First-principles data

compound & space group & case & method & result \\
\hline
NbN & I41md & -2.25% biaxial strain in the (001) plane & PET-OMAD-S (machine-learned potential) & frequency of the lowest Γ-point optical mode (negative values denote imaginary frequencies) 192.0 1/cm \\
BaLaO$_{6}$Ti$_{2}$ & Fm$\bar{3}$m & - & DFT-LDA & frequency of the lowest Γ-point optical mode (negative values denote imaginary frequencies) -109.0 1/cm \\
O$_{4}$TaTi & Cmc2$_{1}$ & pressurized to 5 GPa & GGA-PBEsol & net magnetization 0.2 Bohr magnetons per atom \\
MnGeO2 & P4mm & - & rev-vdW-DF2 & formation energy from the elements -1.2 eV per atom \\